First-principles data

## K2HgO2 (space group I4/mmm)
r²SCAN results
magnetization M: 0.00 Bohr magnetons per atom

## WLa2O6 (space group P-3)
r2SCAN+U results
magnetization M: 0.00 Bohr magnetons per atom